* Hg$_3$PClI$_2$ (No. 6): DFT (PBEsol) formation energy -0.35 eV/atom
* Pt7Ni (Fm-3m): DFT (PBEsol) formation energy -0.02 eV/atom
* WCo$_4$Al$_3$ (No. 139): SevenNet-l3i5 (machine-learned potential) formation energy -0.45 eV/atom
* Mg$_2$CdSe$_3$ (No. 9): TM formation energy -1.00 eV/atom
* NbNi2Al3 (P4/mmm): PET-OMat-S (machine-learned potential) formation energy -0.56 eV/atom
* Al5AsSb4 (R3m): MACE-MPA-0 (machine-learned potential) formation energy -0.21 eV/atom
* AuSnAs (No. 156): DFT (PBEsol) formation energy -0.06 eV/atom
* AgAu$_2$InSb$_2$ (No. 115): DFT (PBEsol) formation energy -0.05 eV/atom
* Ag2GeS3 (Cmc21): DFT (PBEsol) formation energy -0.24 eV/atom; vs expt.: formation enthalpy = -0.342 eV/atom (298 K, EMF)
* TaNb (No. 227): r2SCAN meta-GGA formation energy 0.00 eV/atom
* PtGeSe2Te2 (P-1): r2SCAN+rVV10 (remark: doubtful: it relaxed to a cell whose proportions differ from the given one's by over 8%) formation energy -0.26 eV/atom
* GaSiCN (No. 156): DFT (PBEsol) formation energy -0.49 eV/atom
* ScPt$_2$Al$_3$ (No. 191): DFT-LDA formation energy -0.93 eV/atom
* BaLiN (I4mm): DFT (PBEsol) formation energy 0.00 eV/atom
* TaNb$_2$Sb$_3$ (No. 109): r2SCAN meta-GGA formation energy -0.15 eV/atom
* ZnCd$_3$Te$_3$S (No. 8): DFT (PBEsol) formation energy -0.44 eV/atom